According to r2SCAN+rVV10, antipolar orthorhombic (Pbca) HfO2 co-doped with 12.5 cat.% Y and 12.5 cat.% Ta (σ = 0, single SQS configuration, Hf24Y4Ta4O64) has an effective coordination number of Y of 6.8, a mean bond length of Y of 2.254 Å, an effective coordination number of Hf of 6.8, a mean bond length of Hf of 2.136 Å, an effective coordination number of Ta of 6.7 and a mean bond length of Ta of 2.048 Å.

At the HSE06 level, O on C's site next to a vacancy of C in C (space group Fd-3m) (charge -2, spin 1, about Cs symmetry, nucleus: C with 4 C at 1.54 to 1.55 Å, 4.42 Å from the atom with the most spin, mean of 2 alike) shows a principal ¹³C hyperfine value (smallest in size) of 11.9 MHz, a principal ¹³C hyperfine value (middle in size) of 12.0 MHz, a principal ¹³C hyperfine value (largest in size) of 17.0 MHz and a core-polarization part of the isotropic ¹³C hyperfine coupling of -1.52 MHz.

According to HSE06 on r2SCAN geometries, an In atom (with a share of the trapped electrons; neighbours O at 2.08, 2.14, 2.17 and 2.50 Å; nearest metal Ga at 2.55 Å; 2.19 Å from the defect) at an O vacancy (charge 0; the missing O was bonded to 1 In and 2 Ga; nearest metals Ga at 1.6 Å, In at 2.2 Å, Ga at 3.1 Å, Ga at 3.7 Å and In at 3.8 Å) in amorphous In-Ga oxide (In:Ga = 1:1) (remark: such values missed their lab check, which had only other elements; a learned potential made the glass) has a quadrupole coupling C_Q of ¹¹⁵In of -370 MHz and a field-gradient asymmetry η of 0.11.

According to r2SCAN+rVV10, HfCl4 adsorbed on a full inhibitor layer of butanoic acid (bound by nPrCOOH → C4H7O2* + ½ H2; 6.3 per nm²), less one molecule per cell, on bare Ru(0001) slab (simulation cell cross-section 1.57 nm²) (remark: not checked against measurements) has a molecular adsorption energy (negative if bound) of -0.34 eV.

At the scalar-relativistic ωB97M-V level, a two-atom system of uncharged K and Fe in free space (spin-polarized (unrestricted), lowest state found) (remark: unlike r2SCAN's) shows a net number of unpaired spins (1.6 Å apart) of 3.

According to CCSD(T)//ωB97X-D3(BJ), the gas-phase dissociation BEtCl2 → BCl2 + C2H5 (remark: not checked against measurements) has a bond dissociation energy at 0 K of 4.38 eV.

At the HSE06 on r2SCAN geometries level, an In atom (bonded to 5 O; 3.29 Å from the defect) at an O vacancy holding one H (charge -1; as H on metal; the missing O was bonded to 1 In, 1 Ga and 1 Zn; nearest metals Ga at 1.8 Å, Zn at 2.1 Å, In at 2.3 Å, Zn at 2.9 Å and Zn at 3.2 Å) in low-density a-InGaZnO4 (ρ = 5.24 g/cm³) (remark: such values missed their lab check, which had only other elements; a learned potential made the glass; it may ionize in a larger cell; metals trap two of the electrons, and in HSE06 such forms are almost never as stable as charge +1; the sign means little, as η is near 1) shows a quadrupole coupling C_Q of ¹¹⁵In of -189 MHz.

According to r2SCAN ΔSCF on r2SCAN+rVV10 geometries, a surface Al atom (bonded to 6 O; 0.7 Å below the adsorbate-free surface's top heavy atom) beside reacted SiMeCl3 (split into CH3Cl2Si (on Al and O) and Cl (on Al)) on clean α-Al2O3(0001) slab (adsorbed at an areal density of 0.73/nm²) (remark: its lab check passed, but had no case like this; its calibration, in a metal, may not carry over; other products may be lower) has a core-level Al 2p3/2 binding energy (from the vacuum level of the adsorbate-free surface, calibrated to one measured line) of 78.83 eV.

According to r2SCAN+rVV10 with HSE06 band edges, substitutional Rh on the W site in 2H-WS2 (space group P63/mmc, no. 194) has a zero phonon line (hole capture at charge -1) of 0.79 eV, a relaxation energy (hole capture at charge -1) of 0.11 eV, a mean phonon energy (hole capture at charge -1) of 21 meV, a lower bound on the Huang Rhys factor (hole capture at charge -1) of 5.4, a classical barrier to nonradiative capture (hole capture at charge -1) of 1.01 eV and an emission width at 300 K (hole capture at charge -1) of 0.19 eV.

At the LAK on r2SCAN geometries level, an O atom (bonded to 3 In; 2.53 Å from the defect) at interstitial H (charge -1; as H on metal; nearest metals In at 1.9 Å, In at 2.2 Å, In at 2.5 Å, In at 2.6 Å and Zn at 3.2 Å) in amorphous mixed oxide of indium, gallium and zinc in the atomic proportions 4:1:1 (remark: such values missed their lab check; a learned potential made the glass; usually not the lowest form at this charge; includes a lasting rearrangement of the glass) shows a quadrupole coupling C_Q of ¹⁷O of 4.16 MHz.

At the LAK ΔSCF on r2SCAN geometries level, an O atom (bonded to 2 Ti at 2.12 to 2.32 Å and 2 Zr at 2.13 to 2.17 Å; 2.9 Å from the defect's centre; 1.6 Å into the orthorhombic Hf0.5Zr0.5O2 from the electrode's outer plane that the polarization points towards) at Al on Ti's site (in the electrode's outer plane that the polarization points towards) in a stack of orthorhombic-phase Hf0.5Zr0.5O2 with TiN(111) top and bottom electrodes (remark: atoms' shifts narrowly missed their lab check; one small model of the interface; includes a wider rearrangement of the stack; atoms move off their sites; the stack's own moments are left out; the shift's zero is unsure by a few tenths of an eV) shows a core-level O 1s binding-energy shift (relative to the mean line 3 to 5.5 Å from the metal in the orthorhombic Hf0.5Zr0.5O2 without the defect) of -0.61 eV.

At the HSE06//r2SCAN+rVV10 level, the reaction O(surface) + 2 HF(g) → 2 F(surface) + H2O(g) on initially bare monoclinic HfO2 (-111) surface after exchanging 6.9 O nm⁻² for 2 F apiece (1.31 nm^2 surface supercell) (remark: not checked against measurements) shows a mean reaction energy (from zero up to this coverage) of -1.64 eV and a mean reaction energy (from 5.3 per nm² up to this coverage) of -1.17 eV.

At the transition-state theory on r2SCAN+rVV10 (no better than guessing on published processes) level, the initial uptake of tricarbonyl(1,3-cyclohexadiene)ruthenium after the inhibitor 3-hexyne (100 Pa; a full layer wherever it stays) on uncovered Ru(0001) compared with a SiOCH surrogate, methylated amorphous SiO2 carrying 2.8 Si-bound CH3 and 1.4 OH per nm² (at 10 Pa precursor) (remark: this method missed its lab check on sticking probabilities; first steps on ideal surfaces, not a film's selectivity; one patch of a glass that a learned potential made; the limits are for a further step that takes 1 s or no time; the slab may have a lower form; this approach missed its lab check on selectivity; uptake on Ru(0001) is rough) shows a lower limit of log10 of the uptake rate on Ru(0001) over that on SiOCH (150 °C) of -4.9, a lower limit of log10 of the uptake rate on Ru(0001) over that on SiOCH (250 °C) of -4.3, a lower limit of log10 of the uptake rate on Ru(0001) over that on SiOCH (350 °C) of -4.1, a upper limit of log10 of the uptake rate on Ru(0001) over that on SiOCH (150 °C) of -3.9, a upper limit of log10 of the uptake rate on Ru(0001) over that on SiOCH (250 °C) of -2.2 and a upper limit of log10 of the uptake rate on Ru(0001) over that on SiOCH (350 °C) of -2.6.

At the PBE0-D3(BJ)/SMD//B3LYP-D4 level, the splitting of the SiF-Si bond by OH⁻ beneath the dimer of a water-solvated nine-atom Si(100) cage with dangling bonds saturated by hydrogen (associative attack at 1 molar etchant, with 3 more water molecules included explicitly) (remark: this method missed its lab check) shows a Gibbs energy of the reactant complex relative to the separated reactants (25 °C) of 35.1 kJ/mol, a Gibbs energy of the first transition state relative to the separated reactants (Si-O forms and H transfer, 25 °C) of 42.4 kJ/mol, a Gibbs energy of the first intermediate relative to the separated reactants (adduct, 25 °C) of -17.9 kJ/mol, a Gibbs energy of the second transition state relative to the separated reactants (Si-Si breaks, 25 °C) of 6.7 kJ/mol, a Gibbs energy of the second intermediate relative to the separated reactants (with the bond broken and a new group on the center, 25 °C) of -3.9 kJ/mol and a Gibbs energy of the third transition state relative to the separated reactants (H transfer, 25 °C) of 1.3 kJ/mol.

According to r2SCAN ΔSCF on r2SCAN+rVV10 geometries, a C atom (in C4H12NSi; bonded to 2 H, N and C; one of 2 alike) of the adsorbed product of the step N-H* + SiH2(NEt2)2 → N-SiH2(NEt2)* + HNEt2 on β-Si3N4(0001) with 6.0 NH2 and 6.0 NH per nm² (coverage 0.67 per nm²) (remark: not checked against measurements; the product may have lower forms) has a core-level C 1s binding-energy shift (relative to C bonded to 2 H, N and C in gaseous SiH2(NEt2)2) of -1.22 eV, an initial-state part of the C 1s shift (relative to C bonded to 2 H, N and C in gaseous SiH2(NEt2)2) of -0.34 eV and a final-state (screening) part of the C 1s shift (relative to C bonded to 2 H, N and C in gaseous SiH2(NEt2)2) of -0.88 eV.

According to HSE06 on r2SCAN geometries, an O atom (bonded to 4 In; 2.75 Å from the defect) at interstitial H (charge -1; as H on metal; nearest metals In at 1.8 Å, In at 2.3 Å, In at 2.5 Å, In at 2.5 Å and In at 3.2 Å) in non-crystalline In2O3 (remark: such values missed their lab check; a learned potential made the glass; usually not the lowest form at this charge) has a quadrupole coupling C_Q of ¹⁷O of 5.02 MHz.

According to PBEsol, the Ruddlesden-Popper phase Sr4Ti3O10 ((001) film at +1% biaxial strain, space group Fmm2, the ideal Ruddlesden-Popper cell's axes a ≤ b, single domain at 0 K and fixed strain) (remark: the same calculation in r2SCAN+rVV10 missed its lab check; functionals disagree on whether it's polar; the cell is polar, so this may be a frozen ferroelectric's response; its symmetry isn't settled) has a permittivity between fields of ±1 MV/cm (normal to the film) of 35.1, a polarization induced by 1 MV/cm (normal to the film) of 3.02 μC/cm² and an energy density stored at 1 MV/cm (normal to the film) of 1.51 J/cm³.

At the scalar-relativistic Hartree-Fock level, an isolated pair of neutral Sn and Hf atoms (lowest electronic state found, head-on collision, by centre-of-mass energy) (remark: not checked against measurements) shows a distance of closest approach (at 300 eV) of 0.982 Å, a distance of closest approach (at 1000 eV) of 0.735 Å and a distance of closest approach (at 3000 eV) of 0.541 Å.

According to HSE06-D3(BJ)//r2SCAN+rVV10, an inhibitor layer of HCOOH (bound by HCOOH + OH* → CHO2* + H2O) on methylated a-SiO2 (SiOCH model) with 2.8 Si-CH3 and 1.4 OH per nm² (simulation cell cross-section 1.45 nm²) (remark: r2SCAN+rVV10 missed its lab check on layers' densities and losses; one patch of a glass that a learned potential made; the slab may have a lower form) has a reaction energy per added molecule (from 0 to 0.7 per nm²) of 0.08 eV.

At the PBE0-D3(BJ)//ωB97X-D3(BJ) level, the gas-phase dissociative electron attachment e⁻ + 1,3,5-C6H3F3 → C6H3F2⁻ (SMILES Fc1c[c]cc(F)c1) + F (parent molecule: 1,3,5-trifluorobenzene) (remark: not checked against measurements) shows a thermochemical threshold energy at 0 K of 3.88 eV.

According to RPBE on rescaled r2SCAN geometries, cleavage through a sheet of Sn on Cu sites in the (111) plane of Cu (space group Fm-3m) (4.52 Sn per nm² or 1 per 4 primitive cells of the plane, neutral cell, cut between atomic planes 2.06 Å apart) (remark: not checked against measurements) has a relaxed work of separation (both faces together) of 1.361 J/m².

According to r2SCAN, an O atom (bonded to 2 In and 2 Zn; 3.14 Å from the defect) at an O vacancy (charge 0; the missing O was bonded to 3 In; nearest metals In at 1.8 Å, In at 1.9 Å, In at 2.5 Å, In at 3.2 Å and Zn at 3.5 Å) in amorphous mixed oxide of indium, gallium and zinc in the atomic proportions 2:1:2 (remark: not checked against measurements; a learned potential made the glass; with the core hole its sign may differ) has an initial-state O 1s binding-energy shift (relative to its element's mean in the defect-free film) of 0.44 eV and an initial-state O 1s binding-energy shift (relative to the same atom without the defect) of -0.04 eV.

At the rev-vdW-DF2 level, atomic oxygen incorporated interstitially just below the (100)-oriented Pd surface (O in its lowest-energy position at 2.15–4.3 Å depth, 1.6 atoms nm⁻²) shows a height of O above the clean surface's top atoms of -2.80 Å, a distance from O to the nearest Pd of 1.96 Å and a Bader charge of O of -0.69 e.

According to binary-encounter-Bethe (BEB) theory on Hartree-Fock orbitals with an ωB97M-V threshold, gaseous RuI(CO)2 (name: dicarbonyliodoruthenium) (remark: not checked against measurements; Hartree-Fock's electronic state may differ from DFT's) has a peak total electron-impact ionization cross section of 14.8 Å² and an electron energy at the peak of the ionization cross section of 74 eV.

According to scalar-relativistic PBE0, a two-atom system of uncharged Mn and Co in free space (energies in the center-of-mass system, classical scattering by the repulsive branch of the lowest state identified) (remark: not checked against measurements) has a momentum-transfer cross section (at 100 eV) of 2.94 Å², a momentum-transfer cross section (at 300 eV) of 1.85 Å², a momentum-transfer cross section (at 1000 eV) of 1.02 Å² and a momentum-transfer cross section (at 3000 eV) of 0.540 Å².

At the scalar-relativistic r2SCAN level, an isolated pair of neutral Co and Tc atoms (lowest electronic state found) shows a highest occupied orbital energy (1.2 Å apart) of -3.31 eV, a highest occupied orbital energy (1.3 Å apart) of -3.32 eV, a highest occupied orbital energy (1.4 Å apart) of -3.35 eV, a highest occupied orbital energy (1.5 Å apart) of -3.72 eV, a highest occupied orbital energy (1.6 Å apart) of -3.83 eV and a highest occupied orbital energy (1.8 Å apart) of -4.17 eV.

At the transition-state theory on r2SCAN+rVV10 level, the reaction HfCl4 → HfCl3* + Cl* at a full inhibitor layer of 3-hexyne (bound by hexyne → C6H9* + ½ H2; 3.3 per nm²), less one molecule per cell, on bare Mo(110) slab (10 Pa gas pressure, 1.54 nm² cell) (remark: not checked against measurements; from a constrained structure, not a true saddle; the rate leaves out the wait in a deeper state, so may be far too fast; the top may be a constrained point on the way into the layer; with estimated vibrations) shows a log10 of the net rate per site in s⁻¹, ignoring competing reactions (150 °C) of 2.9, a log10 of the net rate per site in s⁻¹, ignoring competing reactions (250 °C) of 2.3 and a log10 of the net rate per site in s⁻¹, ignoring competing reactions (350 °C) of 2.0.

At the RPBE//rev-vdW-DF2 level, CH3N(C)CH2* → CH3N(C)CH* + H* on Co(0001) (remark: not checked against measurements) shows a reaction energy (each species adsorbed separately) of 0.12 eV.

At the ωB97X-D3(BJ) level, the transition state of the gas-phase abstraction Rh(cod)Cp + OH → Rh(cyclo[CH2CH2CHCHCH2CHCHCH])Cp + H2O (doublet path; cod: 1,5-cyclooctadiene) shows a C-H distance (breaking bond) of 1.34 Å, a C-H Mayer bond order (breaking bond) of 0.54, a O-H distance (forming bond) of 1.27 Å and a O-H Mayer bond order (forming bond) of 0.43.

At the ωB97X-D3(BJ) level, gaseous Nb(OH)3⁺ (doublet, cation of: trihydroxoniobium) shows a Hirshfeld charge on the Nb atom of 1.16 e, a Hirshfeld charge on each hydroxo ligand of -0.05 e, a Hirshfeld spin population on the Nb atom of 0.98 and a Hirshfeld spin population on each hydroxo ligand of 0.01.

At the LAK ΔSCF on r2SCAN geometries level, an O atom (of a hydroxyl; neighbours Zn at 2.01 Å (which has 4 O), In at 2.19 Å (6 O), Zn at 2.28 Å (5 O); H at 0.974 Å; 0.97 Å from the defect) at an O vacancy holding two H (charge +2; as one H on metal and a hydroxyl; the missing O was bonded to 2 Ga and 1 Zn; nearest metals Ga at 1.8 Å, Zn at 1.9 Å, Ga at 2.0 Å, Ga at 3.2 Å and Ga at 3.4 Å) in amorphous mixed oxide of indium, gallium and zinc in the atomic proportions 1:1:4 (remark: a learned potential made the glass; without the cell's charged background, about 0.2 eV higher per unit of positive charge) shows a core-level O 1s binding-energy shift (relative to its element's mean in the defect-free film) of 0.99 eV.

According to vdW-DF2, Ta(NMe2)5 adsorbed on TiN(111), with a full layer of O in the places of the next N (coverage 0.68 per nm², intact) (remark: partly dissociated, with a bond stretched by over 18%; an idealized termination; a bond of the surface opens) has a shortest bond from adsorbate N to surface Ti of 2.08 Å.